[HSE06] TaNb9 [P4/mmm], (110) surface, 6.9 Å film (remark: doubtful): density of states N(E) averaged over approximately E_F ± 0.2 eV = 1.011 states/eV per atom
[r²SCAN] RuNi4 [I4/m]: density of states N(E) averaged over approximately E_F ± 0.2 eV = 1.391 states/eV per atom
[r²SCAN] Hf3ZrFe4 [P4/mmm], (110) surface, 4.4 Å film (remark: doubtful): density of states N(E) averaged over approximately E_F ± 0.2 eV = 0.965 states/eV per atom
[WC] La6AgIn5, (010)-oriented slab, about 8 Å thick ({110} on the underlying cubic axes), with Al for the outermost In: density of states N(E) averaged over approximately E_F ± 0.2 eV = 1.236 states/eV per atom
[HSE06] ScMnRh2(110) surface [Fm-3m], 4.4 Å film: density of states N(E) averaged over approximately E_F ± 0.2 eV = 0.402 states/eV per atom, maximum local spin moment = 4.325 μB
[HSE12s] Co5CuGa4(110) surface [P4/mmm], 4.0 Å film: density of states N(E) averaged over approximately E_F ± 0.2 eV = 0.214 states/eV per atom, spin polarisation of the electronic states near the Fermi level = 8.83 %, maximum local spin moment = 2.062 μB
[PBEsol] BaPdNiGa [R3m]: density of states N(E) averaged over approximately E_F ± 0.2 eV = 0.501 states/eV per atom, mean Fermi velocity ⟨v_F⟩ = 4.420 10⁵ m/s, Voigt–Reuss–Hill shear modulus = 23.08 GPa, polycrystalline Young's modulus (Hill) = 61.47 GPa, single-crystal elastic constant C11 = 119.6 GPa, single-crystal elastic constant C12 = 54.31 GPa
[TM] HfRuNiSi2(100) surface [I-4m2], 5.7 Å film: density of states N(E) averaged over approximately E_F ± 0.2 eV = 0.770 states/eV per atom
[PBEsol] Hf2PdNi3Al2(11-20) surface [P3m1], 6.1 Å film: density of states N(E) averaged over approximately E_F ± 0.2 eV = 0.877 states/eV per atom
[rVV10] Nb3Se2 [I4/mmm], sheet, 3 layers: density of states N(E) averaged over approximately E_F ± 0.2 eV = 0.422 states/eV per atom
[MS-B86bl] FePt2(001) surface [I4/mmm], 11.3 Å film: density of states N(E) averaged over approximately E_F ± 0.2 eV = 0.667 states/eV per atom, spin polarisation of the electronic states near the Fermi level = -27.43 %, maximum local spin moment = 3.194 μB
[MS-B86bl] CaPdAs2 [Cmcm], (001) surface, 4.6 Å film: density of states N(E) averaged over approximately E_F ± 0.2 eV = 0.530 states/eV per atom
[rVV10] SbSe2 [R-3m], two-dimensional structure, 1 layer: density of states N(E) averaged over approximately E_F ± 0.2 eV = 0.714 states/eV per atom
[HSE06] MoIr5(010) surface [C2/m], 7.7 Å film: density of states N(E) averaged over approximately E_F ± 0.2 eV = 0.753 states/eV per atom
[HSEsol] SrRuSi3(100) surface [I4mm], 6.3 Å film: density of states N(E) averaged over approximately E_F ± 0.2 eV = 0.345 states/eV per atom
[LDA] MgSc2N(10-10) surface [P63/mmc], 13.9 Å film: density of states N(E) averaged over approximately E_F ± 0.2 eV = 0.949 states/eV per atom
[PBEsol] Ti5MoC6 [C2/m], (010) surface, 13.7 Å film: density of states N(E) averaged over approximately E_F ± 0.2 eV = 0.365 states/eV per atom
[PBEsol] Pd2AuZn6 [P-62m]: density of states N(E) averaged over approximately E_F ± 0.2 eV = 0.297 states/eV per atom
[r²SCAN] Nb2CN [P3m1]: density of states N(E) averaged over approximately E_F ± 0.2 eV = 0.352 states/eV per atom
[PBEsol] Ag8Sb(110) surface [I4/mmm], 12.3 Å film: density of states N(E) averaged over approximately E_F ± 0.2 eV = 0.332 states/eV per atom
[r2SCAN+rVV10] Hf4S [P2/c]: density of states N(E) averaged over approximately E_F ± 0.2 eV = 0.516 states/eV per atom
[BEEF-vdW] Y2ScTe2 [P4/mbm], (101) surface, 12.4 Å film: density of states N(E) averaged over approximately E_F ± 0.2 eV = 1.091 states/eV per atom
[r²SCAN] YbPdZn, (001)-oriented slab, about 8 Å thick, with La for the outermost Yb: density of states N(E) averaged over approximately E_F ± 0.2 eV = 0.524 states/eV per atom
[r²SCAN] KMnSb(100) surface [P4/nmm], 11.4 Å film (remark: not the ground state): density of states N(E) averaged over approximately E_F ± 0.2 eV = 0.559 states/eV per atom, spin polarisation of the electronic states near the Fermi level = -19.99 %, maximum local spin moment = 4.193 μB
[r²SCAN] V3PdCu [I4mm]: density of states N(E) averaged over approximately E_F ± 0.2 eV = 0.829 states/eV per atom
[HSE06] Pt2Pd7 [P-62m], (10-10) surface, 13.1 Å film: density of states N(E) averaged over approximately E_F ± 0.2 eV = 1.128 states/eV per atom
[WC] MnFe4 [R-3m]: density of states N(E) averaged over approximately E_F ± 0.2 eV = 1.026 states/eV per atom, spin polarisation of the electronic states near the Fermi level = 50.35 %, maximum local spin moment = 2.092 μB
[optB88-vdW] eta-AuSn4(001) surface [Ccce], 13.0 Å film (remark: doubtful): density of states N(E) averaged over approximately E_F ± 0.2 eV = 0.455 states/eV per atom
[HSE06] NiCu2Al2, (0001)-oriented slab, about 10 Å thick (on the ordered crystal's own axes), with In for the outermost Al: density of states N(E) averaged over approximately E_F ± 0.2 eV = 0.367 states/eV per atom
[r²SCAN] CaIn2Ir4Sn4 [I-42m], (001) surface, 14.5 Å film: density of states N(E) averaged over approximately E_F ± 0.2 eV = 0.426 states/eV per atom
[PBEsol] Mg6Pd2Zn(11-20) surface [P-3m1], 6.9 Å film: density of states N(E) averaged over approximately E_F ± 0.2 eV = 0.450 states/eV per atom
[PBEsol] Ti4GaAlN2 [P-6m2], (11-20) surface, 7.4 Å film: density of states N(E) averaged over approximately E_F ± 0.2 eV = 0.623 states/eV per atom